Computed values

crystal & space group & method & length of lattice vector a [angstrom] & length of lattice vector b [angstrom] & unit-cell parameter c [angstrom] \\
\hline
TiWSi & No. 62 & r²SCAN & 6.714 & 3.362 & 8.060 \\